Simulation summary

Mn2IrCo2PdGa2 [P-4m2], +2.4% biaxial strain in the (001) plane | BEEF-vdW | net magnetic moment μ 1.1 μB/atom
InFe6Ta [P4/mmm, No. 123] | PBEsol | net magnetic moment μ 1.5 μB/atom
KFeSe2 [C2/c], +1.5% biaxial strain in the (001) plane, other dimensions held | r2SCAN | net magnetic moment μ 0.0 μB/atom
BiAl2IrO8 [Cmmm, No. 65] | PBEsol+SOC | net magnetic moment μ 0.0 μB/atom
Co4Ag [I4/m, No. 87], on the lattice of IrCo4 | LDA | net magnetic moment μ 1.3 μB/atom
ZnNi2Pd [P4/mmm, No. 123], on the lattice of PdNi2Al | v2-sregTM | net magnetic moment μ 0.3 μB/atom
GaVO3 [R3c, No. 161], on the lattice of AlGaO3 | PBEsol | net magnetic moment μ 0.4 μB/atom
FeO2Br [C2/m, No. 12], on the lattice of FeO2I | PBEsol | net magnetic moment μ 0.0 μB/atom